Computed values

With HSE06 hybrid DFT, we obtain for a film, in (100) orientation, of Rb2AuCuTe2 (about 8 Å thick (on the ordered crystal's own axes), with Cs for the outermost Rb) a freestanding-film absorptance A(193 nm) of 12.15 %.